Simulation summary

Q: What does rVV10 give for trigonal InSnCrF6 (indium tin chromium fluoride) (P3, #143)?
A: The electron band mass is 1.16 m0.

Task: estimate the HSE result for monoclinic BeMn3Te4 (beryllium manganese telluride) (Cm, #8).
Answer: electron band mass 0.44 m0

Q: What does optB86b-vdW give for monoclinic SnGe4O9 (C2, #5)?
A: The electron band mass is 1.19 m0.

Task: estimate the rVV10 result for Nb3VO10 (Pm).
Answer: electron band mass 2.12 m0

Task: estimate the r²SCAN result for monoclinic YNbO4 (yttrium niobate) (P2/c, #13).
Answer: electron band mass 1.99 m0

Task: estimate the r2SCAN+D3(BJ)-ATM result for hexagonal SrSn3O4 (strontium tin oxide) (P-62c, #190).
Answer: electron band mass 0.62 m0

Task: estimate the GGA-PBEsol result for ScAlWO6 (P-31c).
Answer: electron band mass 1.99 m0

Task: estimate the r²SCAN result for tetragonal Cu2ScAlS4 (copper scandium aluminum sulfide) (I-42m, #121).
Answer: electron band mass 1.14 m0

Q: What does BEEF-vdW give for monoclinic PbMg2ZnSe4 (lead magnesium zinc selenide) (Pm, #6)?
A: The electron band mass is 0.27 m0.

Q: What does GGA-PBEsol give for tetragonal Cs4TlICl4 (I4/m, #87) (remark: doubtful)?
A: The electron band mass is 0.39 m0.

Q: What does HLE17 give for orthorhombic BaCa2ZnO4 (barium calcium zinc oxide) (Cmmm, #65)?
A: The electron band mass is 0.77 m0.

Q: What does HSE give for orthorhombic CsKLi2Cl4 (cesium potassium lithium chloride) (Cmmm, #65)?
A: The electron band mass is 0.50 m0.

Task: estimate the PBEsol+D3 result for monoclinic SrCaAl2Si2O8F2 (C2, #5).
Answer: electron band mass 0.44 m0

Task: estimate the GGA-PBEsol result for monoclinic Cs2Ag2ThS4 (cesium silver thorium sulfide) (C2/m, #12).
Answer: electron band mass 0.63 m0

Task: estimate the HSE result for Ba2CrNbO6 (Fm-3m) (remark: not the ground state).
Answer: electron band mass 0.60 m0

Task: estimate the TASK result for rhombohedral SnCdHg3S5 (tin cadmium mercury sulfide) (R3m, #160).
Answer: electron band mass 0.20 m0

Q: What does HISS give for K3RbCu2Sb2 (Pm)?
A: The electron band mass is 0.39 m0.

Task: estimate the optPBE-vdW result for trigonal BiSbSSe2 (P3m1, #156).
Answer: electron band mass 0.14 m0

Task: estimate the r²SCAN result for triclinic MgBe3P2N6 (P1, #1) (remark: doubtful).
Answer: electron band mass 0.59 m0

Task: estimate the LDA result for KCaI2Br (P1).
Answer: electron band mass 0.33 m0

Q: What does r²SCAN give for orthorhombic K2NaH2F (Cmcm, #63)?
A: The electron band mass is 0.94 m0.

Q: What does HSE give for monoclinic In5GaAs2P4 (C2, #5)?
A: The electron band mass is 0.07 m0.

Q: What does SCAN give for CaAgTeI (R-3m)?
A: The electron band mass is 0.30 m0.

Task: estimate the GGA-PBEsol result for HfTi2SnC4 (P3m1).
Answer: electron band mass 0.63 m0